r²SCAN+rVV10 predicts that the reaction B-O + CH3OH → B-OCH3 + H-O of one molecule with one B-O bond in Si₂₈B₆P₄O₇₅ model of BPSG with three B and two P for every 14 Si (at one 1.35 Å bond picked for a low product, with the attacked B bonded to 3 O, and the leaving O to 1 B and 1 Si at an angle of 155° to the bond, with the molecule beside it, before it reacts) (remark: the glass is a bond-switching model) has a distance of the departing oxygen atom from the attacked boron atom of 1.43 Å, a d(B–O) between the attacked atom and the O from the molecule of 1.57 Å, a distance d(O–H) between the molecule's O and the H being transferred of 1.05 Å and a d(O_leaving–H_transferred) of 2.51 Å.